Calculated properties

InGaZnO$_{4}$ with an amorphous structure, hydroxyl's H at an O vacancy holding two H (charge +2)
functional: r2SCAN
remark: such values missed their lab check, which had only other elements; a learned potential made the glass; some sites aren't minima in HSE06; some sites include a lasting rearrangement of the glass
mean magnitude of the ²H quadrupolar coupling constant C_Q over 15 sites: 0.219 MHz
min. absolute ²H QCC (C_Q, 15 sites): 0.102 MHz
upper end of the range of ²H C_Q magnitudes at 15 sites: 0.311 MHz
1σ dispersion in the magnitude of C_Q (e²qQ/h) for ²H over 15 sites: 0.066 MHz
magnitude of the ²H NQCC C_Q, 4-site average for O–H groups bound through O to 1 In and 1 Ga: 0.170 MHz
size of the quadrupole coupling C_Q of ²H (mean over the 3 sites where its O is bonded to 1 In, 1 Ga and 1 Zn): 0.247 MHz

In$_{2}$O$_{3}$ with an amorphous structure, O atom (bonded to 4 In at 2.10 to 2.38 Å), defect-free quenched configuration #4
functional: HSE06 on r2SCAN geometries
remark: such values missed their lab check; a learned potential made the glass
C_Q(¹⁷O): -1.48 MHz

AlN(0001), with three F for every four top Al atoms, etch step *AlF + *N + HF(g) + H2O(g) → *AlF-F + *N-H + H2O(g) (HF splitting its H-F bond over AlF and N, with H2O as the proton's relay), at a site with one N that starts bonded to Al at 1.91, Al at 1.93, Al at 1.94 and Al at 1.95 Å, 1.00 nm² cell
functional: r2SCAN+rVV10
remark: other bonds change too; the polar slab has an unscreened field; the saddle covers only a later part of the step
Δμ$_{z}$ per cell (TS − initial surface, z pointing out of the surface): 0.08 e Å

SiBr2 adsorbed on Si-terminated C49-TiSi2(021) (axes a < c < b)
functional: r2SCAN+rVV10//rev-vdW-DF2
remark: the same calculation in rev-vdW-DF2 missed its lab check; some starts fell apart, so it may be short-lived
adsorption energy E$_{ads}$ (negative = bound): -2.56 eV
reaction energy to form it from the gases HBr, SiH$_{4}$ and H$_{2}$: -2.50 eV

one Pb atom on free-standing monolayer 1H-MoS2 with one Mo vacancy
functional: r2SCAN+rVV10
remark: not checked against measurements; assumes that the spin changes freely; leaving the opening costs more
cross-layer diffusion barrier starting at the landing site: 1.29 eV

cubic zinc selenide (ZnSe) (F$\bar{4}$3m), interstitial lithium at a coherent (111) twin boundary, rotation twin, q = +1
functional: r2SCAN
remark: not checked against measurements
minimum segregation energy over sites in the planar fault, for the side of the polar fault on which the defect has the lower energy, negative if bound to the fault: -0.001 eV
dopant segregation energy at the most favorable site near the fault, taken from the side of the polar fault with the lower dopant energy, negative values meaning segregation is favored: -0.003 eV

two-atom system of uncharged Ca and Ag in free space, lowest state found, impact parameter b = 0, vs. E$_{cm}$
functional: scalar-relativistic MP2
remark: not checked against measurements
minimum interatomic separation R$_{min}$ in a collision at 1000 eV: 0.592 angstrom
minimum interatomic separation R$_{min}$ in a collision at 3000 eV: 0.4033 angstrom

SiH$_{3}$F* → SiH$_{3}$* + F* on Co/Si-terminated CoSi(100)
functional: RPBE//rev-vdW-DF2
remark: not checked against measurements
energy of reaction with all species adsorbed separately: 0.03 eV

SiOCH model surface of methylated a-SiO$_{2}$ (2.8 Si-CH$_{3}$/nm², 1.4 OH/nm²), (1,3-cyclohexadiene)(p-cymene)ruthenium adsorbed on a full inhibitor layer of acetic acid (bound by AcOH + OH* → C2H3O2* + H2O; 0.7 per nm²), 1.45 nm² slab cell, gas phase at 10 Pa
functional: transition-state theory on ωB97M-V//r2SCAN+rVV10
remark: not checked against measurements; one patch of a glass that a learned potential made; the slab may have a lower form; with estimated vibrations
log10 of the equilibrium site occupancy (fraction of sites) by the intact molecule at 250 °C, neglecting reactions: -7.3

clean (110) surface of tungsten, reaction Hf(NMe2)4 → Hf(NMe2)3* + NMe2* (Hf(NMe2)4 = tetrakis(dimethylamido)hafnium) at a full inhibitor layer of pyridine (bound by pyridine → C5H4N* + ½ H2; 4.7 per nm²), less one molecule per cell,, 1.48 nm² slab cell, gas phase at 10 Pa
functional: transition-state theory on optB88-vdW//r2SCAN+rVV10
remark: not checked against measurements; the inhibitors move aside, over an unknown barrier; the product can fall back, so it assumes a further step that takes 1 s; with estimated vibrations
lg(r$_{net}$ / s⁻¹) per site, competing pathways excluded, T = 150 °C: -30.7
lg(r$_{net}$ / s⁻¹) per site, competing pathways excluded, T = 250 °C: -26.2
lg(r$_{net}$ / s⁻¹) per site, competing pathways excluded, T = 350 °C: -24.1

gas-phase dissociation InH(NEtMe)⁺ → InH⁺ + NEtMe
functional: ωB97M-V//ωB97X-D3(BJ)
remark: not checked against measurements
dissociation energy D_0: 2.85 eV

interstitial H near the interface of amorphous ZrO2 on amorphous Al2O3, 2.8 Å into the amorphous ZrO2 from interface 1, bonded to 1 O at charge +1, bonded to 2 Zr at charge -1
functional: HSE06
remark: one site in one model; shallow levels aren't counted; its depth differs with its charge
thermodynamically stable charge state with E$_{F}$ at the valence band maximum of amorphous ZrO$_{2}$: 1 e
stable charge state with the Fermi level at the conduction band minimum of a-ZrO$_{2}$: -1 e

bare ($\bar{1}$11) surface of the monoclinic polymorph of ZrO$_{2}$, ordered monolayer of the thiol C11H24S (R-SH → RS* + H*, R = undecyl, H* on a surface anion), molecules packed at 4.51 per nm², 2 to a cell
functional: optB88-vdW on rev-vdW-DF2 geometries
remark: not checked against measurements; protons moved, so the layer isn't quite the equation's product
reaction energy per molecule relative to the uncoated surface and gas-phase molecules (negative = favorable): -2.38 eV

the gas-phase dissociative ionization e⁻ + GeCl2(OtBu) → GeCl2 + OtBu⁺ (rearranged) + 2 e⁻
functional: r2SCAN-D4//ωB97X-D3(BJ)
remark: not checked against measurements
thermochemical threshold at 0 K: 7.72 eV

two-atom system of uncharged Na and Au in free space, μ < 0 if Au is δ−, lowest-energy electronic solution found
functional: scalar-relativistic r2SCAN
μ at 0.25 Å separation: -2.19 D
μ at 0.3 Å separation: -2.81 D
μ at 0.35 Å separation: -2.77 D
μ at 0.4 Å separation: 0.00 D
μ at 0.45 Å separation: 0.54 D
μ at 0.5 Å separation: 1.64 D

gas-phase DEA reaction e⁻ + GeF → Ge⁻ + F
functional: PBE0-D3(BJ)//ωB97X-D3(BJ)
remark: not checked against measurements
thermochemical threshold at 0 K: 3.86 eV

gas-phase ion-pair formation e⁻ + SnCl3(NHtBu) → SnCl2(NHtBu)⁺ + Cl⁻ + e⁻
functional: B2GP-PLYP-D3(BJ)//ωB97X-D3(BJ)
remark: not checked against measurements
thermochemical threshold at 0 K: 7.65 eV

the gas-phase reaction TaCl5(CO) → TaCl5 + CO
functional: ωB97M(2)//PBE0-D3(BJ)
remark: not checked against measurements
bond dissociation energy at 298 K (as an enthalpy): 38.6 kJ/mol

cubic cobalt disilicide (CoSi$_{2}$) (Fm$\bar{3}$m), point defect V$_{Si}$
functional: r2SCAN
remark: not checked against measurements; the vibrations may not be converged with the k-points
Vineyard prefactor: 70 THz

gaseous InMe(nBu), name: butyl(methyl)indium
functional: ωB97M-V//ωB97X-D3(BJ)
remark: not checked against measurements
vertical IP: 6.57 eV
adiabatic ionization potential: 5.52 eV
vertical electron affinity: 0.78 eV
adiabatic electron affinity: 1.28 eV
vertical electron detachment energy of the anion: 1.49 eV

Mo on free-standing 1L h-BN with an H-passivated single-ring hexavacancy, one H on each of its 6 edge atoms
functional: r2SCAN+rVV10
remark: this method missed its lab check; the top is a crossing of two electronic states
energy of the transition state for crossing the sheet, with the free atom as zero: 0.46 eV
energy relative to bulk Mo at the transition state for passing through: 6.46 eV
transition-state energy for passing through the sheet, relative to an adatom on the pristine sheet: 0.71 eV

sinoite (disilicon dinitride oxide), F$_{O}$–N$_{O}$ pair, charge 0, Cs symmetry, local vibrational mode: the 2nd highest of 2, in a phonon gap
functional: HSE06 at r2SCAN's lattice
remark: its lab check passed, but had no case like this; may lie within the host's longitudinal optical band
mode frequency (harmonic): 804 cm-1

SiH$_{2}$Cl* → SiH$_{2}$* + Cl* on Mo(321)
functional: harmonic transition-state theory on r2SCAN+rVV10//rev-vdW-DF2
remark: the same calculation in rev-vdW-DF2 missed its lab check on barriers; further bonds break past the saddle
log10 of the rate constant of the forward reaction in s⁻¹ at 200 °C: 10.8
log10 of the rate constant of the forward reaction in s⁻¹ at 300 °C: 11.1
log10 of the rate constant of the forward reaction in s⁻¹ at 400 °C: 11.3
log₁₀(k_−1/s⁻¹), reverse step, per site with θ = 1 for each reacting adsorbate, T = 300 °C: 0.5

gaseous TaH2⁻, triplet, anion of: tantalum dihydride
functional: ωB97M-V//ωB97X-D3(BJ)
remark: a ground state's spin is unsure
quintet-state electronic energy with respect to the triplet state: 0.11 eV